Computed values

Cu3Ti-type SnCu3; anisotropic Eliashberg theory in r²SCAN; superconducting temperature by anisotropic Eliashberg theory in r2SCAN: 0.0 K [lab value: SnCu3 (phase not stated): superconducting temperature = 1.31 K]
YbHg2 (P6/mmm); anisotropic Eliashberg theory in r²SCAN; superconducting temperature by anisotropic Eliashberg theory in r2SCAN: 0.0 K